Simulation summary

According to SevenNet-0 (machine-learned potential), the (10-11) surface plane of HfNi6Si6 (P6/mmm) (slab thickness = 3.7 Å) has a surface energy per unit area of 1.33 J m-2.
According to r2SCAN+rVV10, the (10-10) surface plane of HfPdNiAl (P6_3mc) (slab thickness = 10.8 Å) has a surface energy per unit area of 2.69 J m-2.
According to HSE, the (110) surface of Ac2Cu2O5 (C2/m) (7.8 Å film) (remark: doubtful: it includes the strain energy of another functional's geometry) has a surface energy per unit area of 0.66 J m-2.
According to r²SCAN, the (110) surface plane of Co3Al (Fm-3m) (slab thickness = 5.9 Å) has a surface energy per unit area of 2.23 J m-2.
According to r2SCAN+SOC, the (010) surface plane of Ta5Ru6Pt (Immm) (slab thickness = 10.2 Å) (remark: doubtful: it includes the strain energy of another functional's geometry) has a surface energy per unit area of 2.61 J m-2.
At the LDA level, the (100) surface plane of TaIrZn2 (I-4m2) (slab thickness = 10.4 Å) (remark: doubtful: it includes the strain energy of another functional's geometry) shows a surface energy per unit area of 2.27 J m-2.
According to r²SCAN, the (100) surface plane of YPt2Cu2 (I4/mmm) (slab thickness = 5.6 Å) has a surface energy per unit area of 1.64 J m-2.
According to PET-OMat-S (machine-learned potential), the (100) surface of GeSc2Te4 (I-4m2) (8.7 Å film) has a surface energy per unit area of 0.23 J m-2.
At the HSE12s level, the (101) surface plane of Rh5Zn (P4/mmm) (slab thickness = 13.1 Å) (remark: doubtful: it includes the strain energy of another functional's geometry) shows a surface energy per unit area of 2.30 J m-2.
According to r2SCAN+rVV10, the (11-20) surface plane of LaNiSb (P6_3/mmc) (slab thickness = 6.5 Å) has a surface energy per unit area of 1.38 J m-2.
At the r²SCAN level, the (11-20) surface plane of InGa4Bi (P6/mmm) (slab thickness = 11.8 Å) (remark: doubtful: it includes the strain energy of another functional's geometry) shows a surface energy per unit area of 0.38 J m-2.
According to r²SCAN, the (100) surface plane of Mn2CoAl2B2 (Cmmm) (slab thickness = 5.7 Å) has a surface energy per unit area of 2.64 J m-2.